Calculations on Ni$_{2}$Tl$_{2}$O$_{7}$ in Fd$\bar{3}$m, cubic with r2SCAN yield a bulk modulus of 206 GPa. Calculations on WNbCN in Pmm2, orthorhombic with r2SCAN yield a bulk modulus of 365 GPa.